Simulation summary

(111) surface of diamond covered with hydrogen except at the reaction site, reaction Cl* → Cl(g) (desorption of a radical) at a surface C atom, C-H at a neighbouring site, 0.88 nm² periodic surface cell by ωB97M-V//r2SCAN+rVV10 (remark: not checked against measurements) => desorption energy, ΔE_des 3.99 eV